{"formula": "Heusler ZrNi₂Ga", "case": "(110)-oriented surface, d_slab = 6.4 Å", "xc": "hybrid DFT (HSE06)", "remark": "doubtful: it includes the strain energy of another functional's geometry", "surface energy [J/m2]": 1.66}
{"formula": "W5Ir4Ni", "sg": "P4/mmm", "case": "(110) surface, 7.7 Å film", "xc": "SOGGA", "density of states within about 0.2 eV of the Fermi level [states/eV per atom]": 0.856}
{"formula": "Ca2SnS4", "sg": "Ama2", "case": "neutral Sn-on-Ca antisite (5-fold site), 28-atom cell", "xc": "DD-r2SCANH+SOC", "theoretical widest gap near the Fermi level [eV]": 3.452, "theoretical gap between filled and empty levels [eV]": 3.452, "lab value": "undoped Ca2SnS4 (orthorhombic): band gap = 2.32 eV"}
{"formula": "indium sulphide", "sg": "Pbam, no. 55", "case": "2D sheet, 2L", "xc": "rVV10", "cleavage energy [J/m2]": 0.44}
{"formula": "Hf₂Au₃", "sg": "P4/nmm, no. 129", "case": "(100)-oriented surface, d_slab = 7.0 Å", "xc": "DFT (PBEsol)", "work function [eV]": 4.07}
{"formula": "La₅Pb₃Se", "sg": "P6₃/mcm, no. 193", "case": "neutral interstitial C (Cᵢ), relative to the pure elements, supercell of 36 atoms", "xc": "DFT (PBEsol)", "formation energy [eV]": 1.50}
{"formula": "Zn₃S₂Se", "sg": "P31m, no. 157", "case": "(101̄0)-oriented surface, d_slab = 11.5 Å", "xc": "hybrid DFT (HSE06)", "surface energy [J/m2]": 0.35}
{"formula": "Cd₂OS", "sg": "I4̄2d, no. 122", "case": "P at the S position (PS), 12.5% P-doped", "xc": "DFT (r2SCAN)", "lattice constant a [Å]": 5.538, "lattice constant c [Å]": 10.70, "mean distance from the doped site to its 4 nearest neighbours [Å]": 2.531, "change in volume per atom [%]": 0.228}
{"formula": "PtPd₁₂Bi₃", "sg": "P4/mmm, no. 123", "case": "neutral Pt on the Pd site (PtPd) (site 3 of 5), relative to the pure elements, supercell of 32 atoms", "xc": "r2SCAN+SOC", "remark": "doubtful: it includes the strain energy of another functional's geometry", "formation energy [eV]": 0.43}
{"formula": "BaScAu", "sg": "P4/nmm, no. 129", "xc": "hybrid DFT (HSE06)", "density of states within about 0.2 eV of the Fermi level [states/eV per atom]": 1.284}
{"formula": "V₂SnO₆", "sg": "P3̄1m, no. 162", "case": "neutral Sn interstitial (Snᵢ), relative to the pure elements, supercell of 27 atoms", "xc": "AM05", "remark": "doubtful: it includes the strain energy of another functional's geometry", "formation energy [eV]": 6.69}
{"formula": "LuNiIn₂", "sg": "Cmcm, no. 63", "xc": "hybrid DFT (HSE06)", "theoretical band gap [eV]": 0.00}
{"formula": "Zr2Ti2VC5", "sg": "R-3m", "case": "P substituting for C (next to 3 Ti and 3 Zr), 1 in 20", "xc": "DFT (PBEsol)", "substitution energy [eV]": 0.51}
{"formula": "Mg₆YAg₄", "sg": "P6̄m2, no. 187", "xc": "rev-vdW-DF2", "density of states within about 0.4 eV of the Fermi level [states/eV per atom]": 0.443}
{"formula": "Y₈GaP₃Se₄", "sg": "R3̄m, no. 166", "case": "Cl at the Se position (ClSe) (site 2 of 2), 1/8 substitution", "xc": "r2SCAN+D3(BJ)-ATM", "remark": "doubtful: it includes the strain energy of another functional's geometry", "substitution energy [eV]": 0.76}
{"formula": "Mn3Fe6CoNi5", "sg": "Cm", "xc": "MEAM (force field)", "volume [Å³/atom]": 11.6}